| Formula | Space group | Functional | Remark | Result |
|---|---|---|---|---|
| Nb₃Zn | #221 | PET-OMat-S (machine-learned potential) | doubtful: the cell is unstable against strain in DFT | elastic constant C11 78.49 GPa; elastic constant C12 165.7 GPa; elastic constant C44 55.16 GPa |
| Nb3TeSe8 | C2/m | HSE06+D3(BJ) | - | volume 22 Å³/atom |